{"formula": "H_i in a-In-Ga-Zn-O (In:Ga:Zn = 2:1:3)", "xc": "DD-PBE0 + transition-state theory with r2SCAN prefactors", "remark": "a learned potential made the glass; the activation energy is too high, to judge by measurements", "σ_Ea of the defect diffusion coefficient over samples, charge +1, 100 to 400 °C [eV]": 0.15}
{"formula": "SiFI2* dissociation to SiFI* + I* on the Ti5Si3(0001) surface exposing both Si and Ti", "xc": "RPBE//rev-vdW-DF2", "remark": "the program warned about an electronic state; the barrier may be far too high, as the path may not begin at the reactant's lowest pose", "intrinsic activation energy of the surface step, from the adsorbed reactant [eV]": 0.62}
{"formula": "4H-SiC", "case": "Mg-for-Si substitution complexed with a Mg-for-Si substitution, 4H polytype, charge +1, spin 5/2, on the hexagonal site of Si and the quasi-cubic site of Si, about Cs symmetry, nucleus: Mg with 4 C at 2.08 to 2.13 Å, part of the defect, 2.08 Å from the atom with the most spin, mean of 2 alike", "xc": "HSE06", "remark": "the isotropic part lacks core polarization", "²⁵Mg isotropic hyperfine coupling constant [MHz]": 5.07, "anisotropic ²⁵Mg hyperfine coupling constant b (A∥ = a + 2b) [MHz]": 0.46}
{"formula": "H_i near Al2O3/In-terminated InAs(001)", "case": "7.1 Å into the InAs from interface 1, the upper cation-terminated (001) face of InAs against Al2O3, bonded to 1 As at charge +1, bonded to 1 In at charge -1", "xc": "HSE06", "remark": "one site in one model; one charge is only metastable; its depth differs with its charge; this method missed its lab check; includes rebonding", "mass-weighted distortion ΔQ (0/-1) [amu^½ Å]": 10.3}
{"formula": "alpha-SnO", "sg": "P4/nmm", "case": "K on Sn's site, charge -1, atom: Sn with 4 O at 2.15 to 2.30 Å, 3.7 Å from the defect", "xc": "PBEsol ΔSCF on r2SCAN geometries", "remark": "such values missed their lab check, which had only other elements", "Sn 3d core-level shift relative to the perfect crystal [eV]": -0.36}
{"formula": "C-type (bixbyite) In2O3(111) without adsorbates", "case": "surface In atom (bonded to 5 O, and to Cl of the adsorbate; 1.3 Å below the adsorbate-free surface's top heavy atom) beside intact adsorbed MoO2Cl2, adsorbate coverage of 0.56 per nm²", "xc": "HSE06 ΔSCF on r2SCAN+rVV10 geometries", "remark": "its lab check passed, but had no case like this; at best metastable, as a reacted form is lower", "In 3d5/2 chemical shift referenced to the substrate's own In 3d5/2 line [eV]": 0.55}
{"formula": "gaseous Gd(C5Me5)2(C6H8N) (C6H8N has SMILES Cc1ccc(C)[n-]1)", "case": "derived from a hypothetical crystal (space group P21/c, 4 formula units per primitive cell) with the packing of the Y analogue", "xc": "rev-vdW-DF2", "dipole moment μ [D]": 3.32, "Gd-N bond length (avg.) [Å]": 2.307, "Gd-C bond length (avg.) [Å]": 2.688}
{"formula": "TaB2", "sg": "P6/mmm, No. 191", "case": "vacancy-assisted Pt migration, Ta-site substitutional–vacancy pair, vacancy also on the Ta site", "xc": "optB86b-vdW on r2SCAN geometries", "remark": "the same calculation in r2SCAN missed its lab check", "E_a for diffusion at constant c_v [eV]": 4.49}